Simulation summary

compound  case  method  remark  result
Pb-alloyed BaTiO3 perovskite with 4 Pb on the Ba sublattice per 8 formula units  one quasi-random cell, stress-free, space group P42mc  r²SCAN+rVV10  not checked against measurements  computed band gap 2.27 eV
layered hexagonal AlN co-doped with 16.7 cat% Mg and 16.7 cat% Si, held flat  clamped to the wurtzite phase's (0001) plane at 0% biaxial strain, one quasi-random Al32Mg8Si8N48 cell  HSE06 on r²SCAN+rVV10 geometries  this method missed its lab check  computed band gap (counting any defect levels) 4.31 eV
AlN, layered hexagonal, buckling suppressed by constraint, Y dopant on 33.3% of cation sites  clamped to the wurtzite phase's (0001) plane at +1% biaxial strain, one quasi-random Al32Y16N48 cell  HSE06 on r²SCAN+rVV10 geometries  this method missed its lab check  computed band gap (counting any defect levels) 2.60 eV
layered hexagonal AlN co-doped with 8.33 cat% Mg and 8.33 cat% Ti, held flat  clamped to the wurtzite phase's (0001) plane at +1% biaxial strain, one quasi-random Al40Mg4Ti4N48 cell  HSE06 on r²SCAN+rVV10 geometries  this method missed its lab check  computed band gap (counting any defect levels) 2.22 eV
TiO2:V (anatase, 4 V in place of Ti plus 1 vacant Ti site per 12 f.u.)  lowest arrangement found, stress-free, space group P1  HSE06 on r²SCAN+rVV10 geometries  not checked against measurements  computed band gap 3.25 eV
antipolar orthorhombic (Pbca) HfO2 with Gd on 12.5% of the cation sites, Si on 6.25% of the cation sites and compensating vacancies on 3.12% of the O sites  stress-free, one quasi-random Hf26Gd4Si2O62 cell  HSE06 on r²SCAN+rVV10 geometries  not checked against measurements; 4f levels left out  computed band gap (counting any defect levels) 5.57 eV
stack of 6 WS2 monolayers in AbA/BcB/AbA/BcB/CaC/AbA order from the bottom  sites lettered from the bottom, anions in capitals  HSE06 on r²SCAN+rVV10 geometries  not checked against measurements  computed band gap 1.65 eV
polar Pca2₁ phase of Hf0.5Zr0.5O2 with 12.5 cat.% Tm and compensating vacancies on 3.12% of O sites  stress-free, one quasi-random Hf14Zr14Tm4O62 cell, uniform polarization reversal with the polar and spacer layers swapping roles  HSE06 on r²SCAN+rVV10 geometries  4f levels left out  computed band gap (at the transition state) 5.26 eV
antipolar orthorhombic (Pbca) HfO2 with Sc on 6.25% of the cation sites and compensating vacancies on 1.56% of the O sites  clamped to the polar phase's (001) plane at -1% biaxial strain, in its own lowest orientation, one quasi-random Hf30Sc2O63 cell  HSE06 on r²SCAN+rVV10 geometries  not checked against measurements  computed band gap (counting any defect levels) 5.12 eV
polar Pca2₁ ZrO2 with cation-site fractions of 3.12% La and 3.12% V  stress-free, one quasi-random Zr30LaVO64 cell  PBEsol  not checked against measurements  computed band gap (counting any defect levels) 1.77 eV
bilayer of HfSSe (S-Hf-Se from the bottom) in AbC AbC stacking  sites lettered from the bottom, anions in capitals  rev-vdW-DF2  not checked against measurements  computed band gap 0.64 eV
antipolar orthorhombic (Pbca) Hf0.5Zr0.5O2 with Y on 12.5% of the cation sites and Mo on 6.25% of the cation sites  stress-free, one quasi-random Hf13Zr13Y4Mo2O64 cell  HSE06 on r²SCAN+rVV10 geometries  not checked against measurements  computed band gap (counting any defect levels) 3.08 eV
van der Waals heterostructure of monolayer PtS2 on polar monolayer Al2Te3 (α-In2Se3 structure)  2×2 on √3×√3 cells, rotated by 30°, the polar layer strained to fit, the polar layer's dipole away from PtS2, which lies on its sixfold side  HSE06 on r²SCAN+rVV10 geometries  not checked against measurements  computed band gap 1.42 eV
ZrO2 + 12.5 at.% Al + 6.25 at.% Mo (cation basis), orthorhombic Pbca, antipolar  stress-free, one quasi-random Zr26Al4Mo2O64 cell  HSE06 on r²SCAN+rVV10 geometries  not checked against measurements  computed band gap (counting any defect levels) 3.23 eV
ZnO, layered hexagonal, buckling suppressed by constraint, Ca dopant on 25% of cation sites  clamped to the wurtzite phase's (0001) plane at +1% biaxial strain, one quasi-random Zn36Ca12O48 cell  HSE06 on r²SCAN+rVV10 geometries  this method missed its lab check  computed band gap (counting any defect levels) 3.44 eV
polar orthorhombic (Pca21) HfO2 with Be on 3.12% of the cation sites and compensating vacancies on 1.56% of the O sites  clamped to the polar phase's (111) plane at -2% biaxial strain, in its own lowest orientation, one quasi-random Hf31BeO63 cell  HSE06 on r²SCAN+rVV10 geometries  not checked against measurements  computed band gap (counting any defect levels) 5.33 eV
t-phase ZrO2 (P42/nmc) doped with 3.12% Sc (cation-site basis) and 1.56% H (anion-site basis)  stress-free, one quasi-random Zr31ScO63H cell  HSE06 on r²SCAN+rVV10 geometries  not checked against measurements  computed band gap (counting any defect levels) 5.39 eV
(Dy, Ta) co-doped rutile TiO2 with 1 Dy and 1 Ta on Ti sites in 16 formula units  lowest arrangement found, stress-free, space group Cm  HSE06 on r²SCAN+rVV10 geometries  not checked against measurements; the rutile cell can't hold a distortion that may lower it; 4f levels left out  computed band gap 3.38 eV
Ge-alloyed BaZrO3 perovskite with 1 Ge on the Zr sublattice per 8 formula units  stress-free, space group C2/m  PBEsol  not checked against measurements; its symmetry isn't settled  computed band gap 3.31 eV
B1-phase GaN with Mg occupying 12.5% and Ge occupying 12.5% of cation sites  stress-free, one quasi-random Ga36Mg6Ge6N48 cell  LDA  the same calculation in HSE06 missed its lab check  computed band gap (counting any defect levels) 0.81 eV
zinc blende AlN with Ca on 25% of the cation sites and Ge on 25% of the cation sites  stress-free, one quasi-random Al24Ca12Ge12N48 cell  HSE06 on r²SCAN+rVV10 geometries  this method missed its lab check  computed band gap (counting any defect levels) 2.28 eV
wurtzite AlN co-doped with Zn (16.7% of cation sites) and Si (16.7% of cation sites)  (0001) film at -1% biaxial strain, one quasi-random Al32Zn8Si8N48 cell, lowest unconstrained path found for polarization reversal in 48 formula units  HSE06 on r²SCAN+rVV10 geometries  -  computed band gap (at the transition state) 3.83 eV
antiparallel (AP) GaSe-type AlSe on ZrS2, stacked AbC AccA from bottom to top  sites lettered from the bottom, anions in capitals, strained to a common lattice  r²SCAN+rVV10  not checked against measurements  computed band gap 0.87 eV
wurtzite AlN with Ca on 16.7% of the cation sites and Ti on 16.7% of the cation sites  (0001) film at -3% biaxial strain, one quasi-random Al32Ca8Ti8N48 cell, lowest unconstrained path found for polarization reversal in 48 formula units  HSE06 on r²SCAN+rVV10 geometries  -  computed band gap (at the transition state) 2.65 eV
wurtzite AlN co-doped with Be (16.7% of cation sites) and Sn (16.7% of cation sites)  stress-free, one quasi-random Al32Be8Sn8N48 cell  HSE06 on r²SCAN+rVV10 geometries  this method missed its lab check  computed band gap (counting any defect levels) 3.20 eV
zincblende Al0.75Sc0.25N with 4.17% of the cations replaced by Si and 4.17% of the anions by C  stress-free, one quasi-random Al34Sc12Si2C2N46 cell  HSE06 on r²SCAN+rVV10 geometries  this method missed its lab check  computed band gap (counting any defect levels) 3.38 eV
B3 (zinc blende) AlN with 2.08% of the anion sites substituted by As  stress-free, Al48N47As cell  r2SCAN  the same calculation in HSE06 missed its lab check  computed band gap (counting any defect levels) 2.72 eV
SrZrO3/BaZrO3 superlattice (perovskite structure, (111) orientation)  1 and 1 cation planes in turn, stress-free, space group Pmn21  LDA  not checked against measurements  computed band gap 3.60 eV
polar o-Hf0.5Zr0.5O2 co-doped with cation-site Al (6.25%) and anion-site F (3.12%)  stress-free, one quasi-random Hf15Zr15Al2O62F2 cell  LDA  not checked against measurements  computed band gap (counting any defect levels) 4.08 eV
monoclinic (P21/c) HfO2 with Pr on 18.8% of the cation sites and compensating vacancies on 4.69% of the O sites  stress-free, one quasi-random Hf26Pr6O61 cell  LDA  not checked against measurements; 4f levels left out  computed band gap (counting any defect levels) 3.92 eV
3-layer stack of α-In2Se3-type In2S3 (fourfold side down) in AbBcA BaAcB AbBcA stacking  sites lettered from the bottom, anions in capitals  optB86b-vdW  not checked against measurements; rough, as the gap is nearly or fully closed; a negative gap means that bands overlap  computed band gap -0.04 eV
ZrO2 + 6.25 at.% Sc + 3.12 at.% W (cation basis), orthorhombic Pbca, antipolar  stress-free, one quasi-random Zr29Sc2WO64 cell  HSE06 on r²SCAN+rVV10 geometries  not checked against measurements  computed band gap (counting any defect levels) 4.05 eV